DFT results

1. Ga vacancy near the interface of an Al2O3 layer on a GaN(0001) substrate, 3.4 Å from the Al2O3/Ga-face GaN(0001) interface (interface 1), on the GaN side: HSE06 (remark: one site in one model; a metastable level; the defect moves or rebonds away from this site; includes a wider rearrangement of the stack; this method missed its lab check) ε(+2/+1) − E_VBM, GaN 3.05 eV, ε(+1/0) − E_VBM, GaN 1.39 eV
2. hafnon (hafnium silicate), N–F complex (N_O–F_O), charge -1, spin 1/2, about Cs symmetry, nucleus: Si with 4 O at 1.64 to 1.68 Å and 1 Si at 2.64 Å, 2.64 Å from the atom with the most spin: DD-PBE0 on HSE06 geometries (remark: this charge is never the stable one) Voronoi spin population of the atom 0.139 electrons
3. amorphous multicomponent oxide with In, Ga and Zn cations in a mole ratio of 5:1:6, In atom (bonded to 5 O; 3.84 Å from the defect) at an O vacancy holding one H (charge +1; as H on metal; the missing O was bonded to 4 Zn; nearest metals Zn at 1.9 Å, Zn at 1.9 Å, Zn at 1.9 Å, Zn at 2.2 Å and Ga at 3.4 Å): LAK on r2SCAN geometries (remark: such values missed their lab check, which had only other elements; a learned potential made the glass) nuclear quadrupole interaction constant C_Q(¹¹⁵In) -212 MHz
4. SnSSe over SnS2 (S, Sn and Se planes from the bottom up) under AbC AbC-to-AbC BcA sliding, stacking listed bottom to top, anions in uppercase, layers strained to a common in-plane lattice constant: rev-vdW-DF2 (remark: not checked against measurements) lattice parameter a 3.715 angstrom, change in the electrostatic potential discontinuity, top-side minus bottom-side vacuum -0.7 mV, switchable vertical polarization in 2D (half the absolute difference in areal dipole density between the two states) 0.003 pC/m
5. monoclinic zirconia in #14, La–Hf complex (La_Zr–Hf_Zr), charge 0, spin 1/2, about C1 symmetry, nucleus: Zr with 7 O at 2.03 to 2.33 Å, 3.9 Å from the atom with the most spin: r2SCAN on HSE06 geometries (remark: a lower, rearranged state exists; the isotropic part lacks core polarization; in a test radical the isotropic part was over 25% off the all-electron value) ⁹¹Zr anisotropic hyperfine coupling constant b (A∥ = a + 2b) -3.59 MHz
6. wz-ZnO with Ge and compensating vacancies on 2.08% and 2.08% of the cation lattice sites, respectively, zero external stress, random alloy modelled by one Zn46GeO48 SQS, no domain walls: r2SCAN (remark: not checked against measurements) stiffness matrix element C11 195 GPa, stiffness matrix element C12 117 GPa, stiffness matrix element C13 103 GPa, stiffness matrix element C33 206 GPa, stiffness matrix element C44 37 GPa
7. the reaction HCOOH* → HCO* + OH* on Rh(211) precovered with 1.7 (MeCp) per nm², 1.78 nm² cell: harmonic transition-state theory on rev-vdW-DF2 (remark: this method missed its lab check on clean surfaces' barriers; the layer rearranges into a lower form than its reference; the layer has a lower arrangement that the search missed) log10 of the site-normalized backward rate constant in s⁻¹ at unit coverages, 300 °C 3.2
8. CHC* → C2* + H* on Si/Ti-terminated Ti5Si3(0001): harmonic transition-state theory on r2SCAN+rVV10//rev-vdW-DF2 (remark: the same calculation in rev-vdW-DF2 missed its lab check on barriers; run without spin, with rev-vdW-DF2's change with spin added; the program warned about an electronic state; an adsorbed atom has sunk below the surface) log10 of the site-normalized backward rate constant in s⁻¹ at unit coverages, 300 °C -11.3
9. a free-standing (001) film of 6 cation layers cut from polar orthorhombic (Pca21) ZrO2, polar axis c, 1×2 cell, with 2 × (OH⁻ added on the positive face and H⁺ added on the negative face), doped with 1 Be for Zr and 1 O vacancy per 53 Å² cell, dopants in the middle layers: PBEsol on r2SCAN+rVV10 geometries (remark: not checked against measurements; includes a rearrangement of a face; sensitive to the arrangement of H; its sign can depend on which middle layer the dopants took) change in vacuum-level discontinuity on dopant incorporation (surface with positive polarization charge minus surface with negative polarization charge) -1.46 eV
10. CH3CH(CH3)OH(ads) → CH3C(CH3)OH(ads) + H(ads) on Mo(110) at a F precoverage of 10.7 nm⁻², supercell area of 1.12 nm²: harmonic transition-state theory on r2SCAN+rVV10//rev-vdW-DF2 (remark: the same calculation in rev-vdW-DF2 missed its lab check on clean surfaces' barriers; the layer has a lower arrangement that the search missed; the barrier may be too high, as the path starts above the reactants' lowest state; the barrier may be too low, as DFT didn't follow the whole path; any barrier to entering the layer is left out; may be too fast, as any rise to the separated fragments isn't counted) log10 of the probability of reaction per impinging gas molecule at 300 °C, provided the layer does not block it -4.1
11. amorphous multicomponent oxide with In, Ga and Zn cations in a mole ratio of 1:2:1, O atom (bonded to 2 In, 1 Ga and 1 Zn; to 2 In and 2 Ga without the defect; 2.42 Å from the defect) at an O vacancy (charge 0; the missing O was bonded to 1 In and 2 Zn; nearest metals Zn at 1.6 Å, In at 1.6 Å, Zn at 1.9 Å, Ga at 3.4 Å and Ga at 3.6 Å): LAK on r2SCAN geometries (remark: such values missed their lab check; a learned potential made the glass) NQCC C_Q for ¹⁷O 2.96 MHz
12. calcium interstitial in amorphous hydrogenated silicon, 10 at.% hydrogen, charge state +2, EF at midgap, averaged over the lowest-energy site of each cell: DD-PBE0 on r2SCAN geometries (remark: not checked against measurements; a learned potential made the glass; the glass settled further in some cells) solution energy relative to a free Ca atom -2.96 eV
13. Pd in place of one Si atom 4.2 Å below the Ru/Si-terminated CsCl-type RuSi(110) surface: rev-vdW-DF2 perpendicular height of palladium measured from the outermost atoms of the clean surface -4.22 angstrom, off-center displacement of Pd 0.01 angstrom, distance between Pd and the closest Ru atom 2.58 angstrom, distance between Pd and the closest Si atom 2.89 angstrom, Bader charge on Pd -0.22 e, maximum atomic displacement d_max in the host 0.10 angstrom
14. Cu (copper) in #225, Mn-F complex formed by replacing two Cu atoms with one Mn and one F, 108-site cell, d = 4.00 Å (sites 3.57 Å apart), no host neighbours in common: r2SCAN shortest fluorine-copper distance 2.22 angstrom, distance of the fluorine atom from its nominal lattice position 0.44 angstrom
15. AlAs (aluminum arsenide) in #216, B_Al substitutional defect at a 90° Shockley partial with Al core, Burgers vector 1/6⟨112⟩, line along ⟨110⟩, glide plane (111), core structure: glide set, with the double-period reconstruction, one defect per 16.1 Å of line: r2SCAN (remark: this method missed its lab check in Si) defect–dislocation interaction energy at defect charge q = 0, with attraction counted as positive 0.64 eV
16. an extra Hf atom in amorphous Si3N4, charge +3, Fermi level at mid-gap, mean over cells' lowest sites: r2SCAN (remark: not checked against measurements; a learned potential made the glass; the guest binds to a flaw of the glass in some cells; charge or spin leaves the guest in some cells) solution energy with bulk hafnium as the reference state 1.81 eV, solution energy relative to a free Hf atom -4.55 eV